Computed values

Mg$_{3}$ZnPb$_{2}$S$_{4}$Se$_{2}$ (No. 1), biaxial ε$_{∥}$ = -1.5%, (001) plane by TPSSh => computed lowest direct bandgap 2.604 eV
Lu$_{2}$O$_{3}$ (No. 164), same cell size and shape as Tb$_{2}$O$_{3}$ by HSE06 => computed lowest direct bandgap 5.193 eV [experiment: unstrained Lu2O3 (cubic, Ia-3): band gap = 5.8 eV]
cadmium dolomite (MgCdC$_{2}$O$_{6}$), -4.5% [11-20] uniaxial strain, lateral dimensions fixed by HSE06 => computed lowest direct bandgap 6.726 eV
V$_{2}$CoIrSi$_{2}$ (No. 115), uniaxially strained by -2% along [110] by B1WC => computed lowest direct bandgap 1.345 eV
SiSn (No. 82), biaxial ε$_{∥}$ = +1.6%, (001) plane by BLYP => computed lowest direct bandgap 0.434 eV
KRb2Ag3O6 (#12) by BLYP+D3 => computed lowest direct bandgap 0.894 eV
S (Pnnm), -1.5% biaxial strain in the (001) plane by r2SCANh => computed lowest direct bandgap 3.159 eV
CBr$_{2}$Se$_{4}$ (No. 33), uniaxially strained by +1.5% along [010] by r2SCAN+rVV10 => computed lowest direct bandgap 1.985 eV